Calculated properties

| Compound | Space group | Case | Theory | Remark | Result |
|---|---|---|---|---|---|
| post-reaction complex of the gas-phase silylation Mo(N(CH₃)₂)4 + Si₂H₆ → Mo(N(CH₃)₂)3(SiH₃) + SiH₃N(CH₃)₂ | - | singlet state | ωB97X-V | - | Si-N distance (bond that the reaction forms) 1.87 Å; Si-N Mayer bond order (bond that the reaction forms) 0.76 |
| amorphous phase of La₂O₃ | - | reaction La-O + H2 → La-H + H-O of one molecule with one La-O bond, one site picked for a low TS, d(La–O) = 2.44 Å, CN(attacked La) = 6 O, CN(leaving O) = 4 La, ∠La–O–La = 90°, 119°, 137° to the bond | PBE0-D3(BJ) on r²SCAN+rVV10 geometries | a learned potential made the glass; the attacked bond doesn't fully break | calculated gap of the cell at Γ (at the transition state) 5.50 eV; calculated gap of the cell at Γ (in the product) 5.46 eV |
| amorphous Ga-Zn oxide (Ga:Zn = 1:1) | - | O atom (bonded to 2 Ga and 1 Zn; 3.16 Å from the defect) at an O vacancy holding one H (charge +1; as H on metal; the missing O was bonded to 2 Ga and 1 Zn; nearest metals Ga at 1.8 Å, Zn at 2.0 Å, Ga at 3.1 Å, Ga at 3.5 Å and Zn at 3.6 Å) | LAK on r²SCAN geometries | such values missed their lab check; a learned potential made the glass; the sign means little, as η is near 1 | quadrupole coupling C_Q of ¹⁷O -4.63 MHz |
| amorphous SiO₂ with a surface OH density of 4.1 nm⁻² | - | reaction (O)2ZrCl2* + H2O → (O)2ZrCl(OH)* + HCl (co-reactant's ligand exchange; following O-H* + ZrCl4 → O-ZrCl3* + HCl and then O-H* + O-ZrCl3* → (O)2ZrCl2* + HCl; the grafted Zr is bonded to two O and one OH of the surface), 1.45 nm² surface cell | HSE06-D3(BJ)//r²SCAN+rVV10 | one patch of a glass that a learned potential made | calculated gap of the thin slab with its surface states (before the step) 6.57 eV; highest occupied level of the slab (before the step, relative to vacuum) -9.19 eV; lowest unoccupied level of the slab (before the step, relative to vacuum) -2.61 eV; calculated gap of the thin slab with its surface states (at the transition state) 6.48 eV; calculated gap of the thin slab with its surface states (after the step, with any gaseous product gone) 7.05 eV; highest occupied level of the slab (after the step, with any gaseous product gone, relative to vacuum) -9.15 eV |
| α-GaN | - | calcium-scandium pair (Ca_Ga–Sc_Ga), charge +1, spin 1, about Cs symmetry, nucleus: Ga with 4 N at 1.91 to 1.99 Å, 1.99 Å from the atom with the most spin, mean of 2 alike | r²SCAN on HSE06 geometries | the isotropic part lacks core polarization; in a test radical the isotropic part was over 25% off the all-electron value | isotropic ⁶⁹Ga hyperfine coupling a -42.6 MHz; axial ⁶⁹Ga hyperfine coupling b (A∥ = a + 2b) 0.76 MHz |
| WC | P6̄m2 | suspended (0001)-oriented film, 1.28 nm in thickness,, 9 atomic layers, W-terminated on both sides, ordered N adlayer of 6.8 atoms/nm² on the top surface, T = 300 K, transport along [11̄00] | RPBE on rescaled r²SCAN geometries | not checked against measurements | ballistic conductance per width 7.65 G₀/nm; ballistic conductance per cross-sectional area 0.461 ×10¹⁵ S/m²; ratio to the bulk's ballistic conductance per area 1.68; ratio to the bulk's conductivity (at the same constant relaxation time) 1.37; ratio to the clean film's ballistic conductance (along the same crystal direction) 1.15 |
| perovskite BaTiO3 with 2 Na for Ba and 2 Ta for Ti in 8 formula units | - | one quasi-random cell, stress-free, space group Cm | GGA-PBEsol | not checked against measurements | calculated band gap 2.19 eV |
| amorphous In-Ga oxide (In:Ga = 3:1) | - | O atom (bonded to 2 In and 1 Ga; 2.88 Å from the defect) at an O vacancy with one H 2.3 Å away (charge -1; as H on metal; the missing O was bonded to 3 In; the metals nearest to the vacant site are In at 1.3 Å, In at 2.0 Å, In at 2.5 Å, In at 3.7 Å and In at 3.8 Å) | r²SCAN | not checked against measurements; a learned potential made the glass; the structure isn't a minimum in HSE06; it may ionize in a larger cell; metals trap two of the electrons, and in HSE06 such forms are almost never as stable as charge +1; without the cell's charged background, about 0.2 eV higher per unit of positive charge; with the core hole its sign may differ | initial-state O 1s binding-energy shift (relative to its element's mean in the defect-free film) -0.20 eV; initial-state O 1s binding-energy shift (relative to the same atom without the defect) -0.03 eV |
| Ge-I | - | tantalum on a lattice site (Ta_Ge) | r²SCAN with HSE06 band edges | an unsure finite-size correction; unreliable, as a larger cell changes the relaxation energy greatly; this method missed its lab check on levels | relaxation energy (electron capture at charge 0) 0.12 eV; mean phonon energy (electron capture at charge 0) 24 meV |
| Si-Si bond cleavage in SiH(SiH₃)₂-SiH₃ (a cluster model of silicon) by F⁻ in aqueous solution | - | 1 explicit waters beyond the reactants, c(etchant) = 1 mol/L, associative | B3LYP-D4/C-PCM | this method missed its lab check; with so few waters the barrier may be far off | Gibbs energy rise at 25 °C (between the two points that set ωB97M-V's barrier) 99.4 kJ/mol |
| H_i in a-In-Si-O (In:Si = 14:1) | - | -1 charge state, OH with O bonded to In×3 (2.20/2.21/2.36 Å), d(H···O) = 1.44 Å to the next O | r²SCAN | a learned potential made the glass; this method's wavenumbers just missed their lab check | harmonic O-H stretch wavenumber 2257 cm-1; O-H bond length 1.041 Å; Bader charge of H 0.63 e |
| a regular As-As bond with added 2 F near the interface of Al2O3 on As-terminated In0.5Ga0.5As(001) | - | 1.2 Å into the In0.5Ga0.5As from interface 1, the upper As-terminated (001) face of In0.5Ga0.5As against Al2O3 | HSE | one site in one model; the passivant doesn't stay bonded at the defect | net spin moment (charge state +2) 0.00 μB |
| 2H-WSe₂ | P6₃/mmc | selenium vacancy (V_Se), total magnetic moment 0 μB for q = 0 and 1 μB for q = -1 | DD-r²SCAN + one-dimensional multiphonon theory with HSE06 coupling | from an extrapolated curve; such values missed their lab check badly, and real capture can be far faster | direct multiphonon capture cross-section at 300 K (electron capture at charge 0) 2.9e-16 cm² |
| amorphous In-Ga oxide (In:Ga = 1:2) | - | O atom (bonded to 2 In and 1 Ga; 2.36 Å from the defect) at an O vacancy with one H 2.7 Å away (charge -1; as H on metal; the missing O was bonded to 1 In and 2 Ga; the metals nearest to the vacant site are Ga at 0.8 Å, In at 2.3 Å, Ga at 2.8 Å, Ga at 3.2 Å and Ga at 3.5 Å) | LAK on r²SCAN geometries | such values missed their lab check; a learned potential made the glass; metals trap two of the electrons, and in HSE06 such forms are almost never as stable as charge +1 | quadrupole coupling C_Q of ¹⁷O 3.42 MHz |
| (111)-oriented AlN surface | F4̄3m | 20.2 Å slab with stepped termination, surface cell a = 6.18 Å, b = 6.18 Å, γ = 60°, one of its two surfaces, Al site at depth 0.63 Å from the outermost atom | r²SCAN | may depend on the slab's thickness | Bader charge 2.41 e; shortest Al-N distance 1.781 Å |
| reaction Al(C2H5)(Cp)* → Al(Cp)* + C2H5* on Al-terminated NiAl(100) | - | - | RPBE//rev-vdW-DF2 | an adsorbate's ring lies on the surface, and has nearly left its metal | activation barrier from the adsorbed reactant 0.94 eV |
| ZrSSe (Se-Zr-S from the bottom) on SnSe₂ bilayer in AbC BcA stacking | - | registry given bottom first, anions in caps, strained to a shared lattice constant a | HSE06 on r²SCAN+rVV10 geometries | not checked against measurements | calculated band gap 1.30 eV |
| SiH3Cl adsorbed on Co/Si-terminated CoSi(100) precovered with 2.6 acac per nm² | - | 1.56 nm² cell, acac: acetylacetonate | optB88-vdW//rev-vdW-DF2 | the same calculation in rev-vdW-DF2 missed its lab check on clean surfaces | adsorption energy (negative if bound) -0.57 eV |
| hafnon (HfSiO₄) | - | nitrogen-silicon pair (N_O–Si_Hf), charge-state-specific ground-state geometry | HSE | not checked against measurements | relaxation volume (charge +1, Fermi level at the valence band top) -8.8 Å³; relaxation volume (charge +1, Fermi level at the conduction band bottom) -4.8 Å³; slope of the formation energy with tensile biaxial strain in the (001) plane (charge +1, Fermi level at the valence band top) 309 meV/%; slope of the formation energy with tensile strain under uniaxial stress along [100] (charge +1, Fermi level at the valence band top, minimum over orientations) 132 meV/%; slope of the formation energy with tensile strain under uniaxial stress along [100] (charge +1, Fermi level at the valence band top, maximum over orientations) 162 meV/% |
| amorphous Ga-Zn oxide (Ga:Zn = 1:2) | - | O atom (bonded to 2 Ga and 1 Zn; to 2 Ga and 2 Zn without the defect; 2.46 Å from the defect) at an O vacancy (charge +2; the missing O was bonded to 2 Ga and 2 Zn; nearest metals Zn at 2.1 Å, Ga at 2.5 Å, Ga at 2.6 Å, Ga at 2.6 Å and Zn at 2.7 Å) | r²SCAN | such values missed their lab check; a learned potential made the glass | quadrupole coupling C_Q of ¹⁷O 4.89 MHz; field-gradient asymmetry η 0.18 |
| clean Pd(111) | - | ordered monolayer of the amine C18H39N (R-NH2 → RNH2*, R = octadecyl), 5.09 × 10¹⁴ molecules/cm², 1 per cell | r²SCAN+rVV10 on rev-vdW-DF2 geometries | not checked against measurements; r2SCAN+rVV10's magnetism here may be an artefact | reaction energy per molecule (from the uncoated surface and the gas, negative if favourable) -2.31 eV; work function of the uncoated surface 5.34 eV |
| amorphous phase of Hf₂Si₂O₅N₂ | - | reaction Hf-O + HBr → Hf-Br + H-O of one molecule with one Hf-O bond, minimum from a search over such bonds | r²SCAN on r²SCAN+rVV10 geometries | barely checked against measurements; a learned potential made the glass; probably about 0.2 eV too low, to judge by coupled cluster on molecules; the search is unsure in glasses with a metal; the molecule may have easier ways to react; the attacked bond doesn't fully break | transition-state energy (relative to the free gas and the empty glass) 0.99 eV |
| amorphous mixed oxide of indium, gallium and zinc in the atomic proportions 1:1:2 | - | Zn atom (bonded to 4 O; 3.30 Å from the defect) at an O vacancy holding two H (charge 0; as two H on metals; the missing O was bonded to 1 Ga and 2 Zn; nearest metals Ga at 1.9 Å, Zn at 1.9 Å, Zn at 2.1 Å, Zn at 3.1 Å and Ga at 3.3 Å) | r²SCAN | not checked against measurements; a learned potential made the glass; with the core hole its sign may differ | initial-state Zn 1s binding-energy shift (relative to its element's mean in the defect-free film) -0.25 eV; initial-state Zn 1s binding-energy shift (relative to the same atom without the defect) -0.01 eV |
| clean GaN(101̄0) apart from one Si atom occupying the nearest like top-layer site not bonded to the site | - | reaction H* + H* → H2(g) (recombinative desorption) at two bonded surface atoms (Ga-H and N-H), surface cell area 1.32 nm² | transition-state theory on ωB97M-V//r²SCAN+rVV10 | r2SCAN+rVV10 missed its lab check on barriers | log10 of the rate constant of crossing the barrier in s⁻¹ (700 °C) 0.1; log10 of the rate constant of crossing the barrier in s⁻¹ (900 °C) 2.4; log10 of the rate constant of crossing the barrier in s⁻¹ (1100 °C) 4.0 |